First-principles data

Formula & Theory & Remark & Result \\
\hline
a single Pt adatom on bare RuAl(110) & rev-vdW-DF2 & - & d$_{min}$(adatom–Al) at the lowest-energy adsorption site 2.40 Å; height above the topmost atom of the clean surface at the most stable adsorption site 1.75 Å; Bader charge in the most favourable adsorption site -1.08 e; abs(m$_s$) of the adatom from Hirshfeld partitioning, lowest-energy adsorption site 0.00 μB \\
lone aluminum adatom at an A step on Al(111) whose edge has antimony in every second site & r²SCAN+rVV10 & the adatom is metastable, as it's lower once it enters or rearranges the surface; the added element's arrangement is assumed & distance to the closest Al atom at the foot of the step 2.71 Å; Hirshfeld spin moment, absolute value, at the step's foot 0.00 μB \\